Computed values

Q: What does r2SCAN+rVV10 give for the etch step (*N)2SiF2 + HCl(g) → (*N)SiClF2 + *NH (HCl breaking the Si-N back bond; once the site has reacted with 1 HF; the site also has a dative bond to *NH) on amorphous Si3N4 with 4.3 NH2 and 4.3 NH per nm² (at the Si that starts bonded to F at 1.64, F at 1.68, N at 1.86, N at 1.96 and N at 1.97 Å, whose 1.86 Å bond breaks, 1.16 nm² cell) (remark: one patch of a glass that a learned potential made; one site of one small amorphous model; the saddle covers only a later part of the step; the surface is metastable, as it has a lower form)?
A: The change in the cell's outward dipole (at the transition state, from the surface before the step) is 0.21 e Å, the Hirshfeld charge of the reacting N atom (at the transition state) is -0.30 e, the Hirshfeld charge of the reacting Si atom (at the transition state) is 0.53 e, the Hirshfeld charge of the reacting Cl atom (at the transition state) is -0.05 e and the Hirshfeld charge of the reacting H atom (at the transition state) is 0.07 e.

Task: estimate the r2SCAN+rVV10 result for the etch step (*Si)2(*SiCl)Si• + XeF2(g) → (*Si)2(*SiCl)SiF + XeF(g) (the dangling bond taking F from XeF2) on (2×1) Si(100) with one chlorine atom chemisorbed on each atom of the surface dimers (A_cell = 1.18 nm²).
Answer: change in the cell's outward dipole (after the step, with any gaseous product gone, from the surface before the step) -0.08 e Å

Task: estimate the r2SCAN+rVV10 result for the etch step (*O)Si(OH)3 + H2O(g) → *OH + Si(OH)4(g) (H2O breaking the last Si-O back bond; once the site has reacted with 2 H2O) on amorphous SiO2 surface bearing 4.1 OH per square nanometer (Si site with initial Si-O bond lengths of 1.61, 1.61, 1.63 and 1.65 Å, cleavage of the 1.63 Å bond, 1.45 nm² surface cell) (remark: one patch of a glass that a learned potential made; one site of one small amorphous model; the surface is metastable, as it has a lower form).
Answer: change in the cell's outward dipole (after the step, with any gaseous product gone, from the surface before the step) -0.21 e Å

Task: estimate the r2SCAN+rVV10 result for the etch step *Al + *OH + HF(g) + NH3(g) → *Al-F + H2O(g) + NH3(g) (HF turning OH into H2O, with NH3 as the proton's relay) on AlN(0001), with OH on three in four of the top Al atoms and H2O on the rest (1.00 nm² cell) (remark: other bonds change too; the polar slab has an unscreened field; the saddle covers only a later part of the step; the surface is metastable, as it has a lower form).
Answer: change in the cell's outward dipole (at the transition state, from the surface before the step) 0.30 e Å

Task: estimate the r2SCAN+rVV10 result for the etch step (*Si)Si(OH)3 + H2O(g) + H2O(g) → *SiH + H2O(g) + Si(OH)4(g) (H2O breaking the last Si-Si back bond, with a second H2O as the proton's relay; once the site has reacted with 2 H2O) on Si0.5Ge0.5(100)-(2×1), with one H on each dimer atom (at the Si that starts bonded to O at 1.63, O at 1.64, O at 1.65 and Si at 2.36 Å, whose 2.36 Å bond breaks, 1.22 nm² cell) (remark: may include the relief of strain in an etched pit; one random arrangement of the alloy).
Answer: change in the cell's outward dipole (after the step, with any gaseous product gone, from the surface before the step) 0.06 e Å